At the DFT-HSE06 level, the point defect Ge_O (6-fold site) in tetragonal perovskite SRO (I4/mcm) (1 in 24) shows a mean density of states in a window of roughly ±0.4 eV centred on E_F of 0.032 states/eV per atom, a near-E_F spin polarization of -96.65 %, a total magnetic moment per cell of 14 Bohr magnetons and a maximum site-projected spin moment of 1.264 Bohr magnetons.

At the optB88-vdW level, TiHf₂Si₂ (P4/mbm) shows a formation energy of -0.7 eV/atom.